Calculated properties

Q: What does rVV10 give for monoclinic C2N2O6S2 (C2/c, #15) (under 3 GPa pressure)?
A: The calculated direct gap Eg,dir is 3.637 eV.

Task: estimate the r²SCAN result for cubic Ca8Rh (Fm-3m, #225).
Answer: bulk modulus B0 19 GPa

Task: estimate the HSE result for trigonal NiGe4 (P3_121, #152).
Answer: E_f 0.06 eV atom⁻¹

Q: What does PET-OMat-S (machine-learned potential) give for tetragonal Nb2CrN3 (I4/mmm, #139)?
A: The bulk modulus B0 is 270 GPa.